Simulation summary

transition-state theory on rev-vdW-DF2//r2SCAN+rVV10 predicts that the reaction [C4H7O]* + Ru(chd)(CO)3 → [C4H7O]Ru(chd)(CO)2* + CO (Ru(chd)(CO)3 = tricarbonyl(1,3-cyclohexadiene)ruthenium) at a full inhibitor layer of butanal (bound by butanal → C4H7O* + ½ H2; 5.6 per nm²) on bare (100) face of TiN (1.78 nm² cell, gas at 10 Pa) (remark: not checked against measurements; from a constrained structure, not a true saddle; with estimated vibrations) has a lg of the reactive collision probability at the surface at 250 °C of -50.6.
transition-state theory on optB88-vdW//r2SCAN+rVV10 gives the reaction MoF6 → MoF4* + F* + F* on bare Mo(110) (1.12 nm² cell, gas at 10 Pa) (remark: r2SCAN+rVV10 missed its lab check on sticking probabilities; an upper limit; no saddle was found) a lg of the reactive collision probability at the surface at 250 °C of 0.0.
transition-state theory on rev-vdW-DF2//r2SCAN+rVV10 gives the reaction [C4H9O3P]H* + HfCl4 → [C4H9O3P]HfCl3* + HCl at a full inhibitor layer of butylphosphonic acid (bound by BuPO3H2 + OH* → PC4H10O3* + H2O; 0.7 per nm²) on methylated amorphous SiO2 (a model of SiOCH), with 2.8 Si-CH3 and 1.4 OH per nm² (1.45 nm² cell, gas at 10 Pa) (remark: not checked against measurements; no saddle was found; one patch of a glass that a learned potential made; the products lie above the transition state; the slab may have a lower form; with estimated vibrations) a lg of the reactive collision probability at the surface at 250 °C of 0.0.